DFT results

crystal  case  functional  remark  thermochemical onset at 0 K [eV]
gas-phase dissociative ionization e⁻ + FeCp(SiH3)(CO)2 → FeCp(CO)2⁺ + SiH3 + 2 e⁻  -  B2GP-PLYP-D3(BJ)//ωB97X-D3(BJ)  not checked against measurements; the double hybrid and the other functionals disagree  10.94
process e⁻ + Nb(SH)₃ → Nb(SH)₂ + SH⁻ (dissociative attachment, gas phase)  -  r²SCAN-D4//ωB97X-D3(BJ)  not checked against measurements; the neutral has a lower form  1.37
gas-phase dissociative ionization e⁻ + HfCl2(OMe) → HfCl2 + OCH3⁺ (rearranged) + 2 e⁻  -  CCSD(T)//ωB97X-D3(BJ)  not checked against measurements; spin-contaminated  12.42
gas-phase ion-pair formation e⁻ + AlH(NMe2) → AlH⁺ + NMe2⁻ + e⁻  -  CCSD(T)//ωB97X-D3(BJ)  not checked against measurements  10.29
dissociation of an isolated SiHFBr₂ molecule into SiFBr₂ and H⁻ upon capture of a free electron  -  r²SCAN-D4//ωB97X-D3(BJ)  not checked against measurements  2.99
gas-phase dissociative ionization e⁻ + SnMe2Cl2 → SnMeCl2 + CH3⁺ + 2 e⁻  -  B2GP-PLYP-D3(BJ)//ωB97X-D3(BJ)  not checked against measurements  12.62
gas-phase dissociative electron attachment e⁻ + c-C4H7F → C4H6F⁻ (SMILES F[C]1CCC1) + H  parent molecule: fluorocyclobutane  r²SCAN-D4//ωB97X-D3(BJ)  not checked against measurements  3.80
process CHFCl₂(g) + e⁻ → CHCl₂(g) + F⁺(g) + 2e⁻  -  B2GP-PLYP-D3(BJ)//ωB97X-D3(BJ)  this method's mean absolute error is over its lab check's limit  21.89